Simulation summary

CuCsSe (space group P6_3/mmc, hexagonal) (using the TlCuSe cell parameters) was studied in PET-OMAD-S (machine-learned potential), where its bulk modulus B0 equals 78 GPa. Within DFT-PBEsol, Fe3Mn (space group P4/mmm, tetragonal) is found to have a density of electronic states g(E) within roughly 0.4 eV on either side of the Fermi level of 1.089 states/eV per atom, a spin polarization P close to the Fermi level of 40.60 %, a maximum local spin moment of 2.314 Bohr magnetons and an energy relative to the Fm-3m ordering of -16.09 meV per atom.